Within HSE, Cs2RbPaS4 [P2/m, No. 10] is found to have a computed E_gap of 2.72 eV.
Within HSE, Ca2NiPd3Sb4 [P-4m2, No. 115] is found to have a computed E_gap of 0.00 eV.
Within HSE, In3O3N [R-3m, No. 166] is found to have a computed E_gap of 1.34 eV.
CeGdH2Cl4 [P-6m2] was studied in HSE, where its computed E_gap equals 4.19 eV.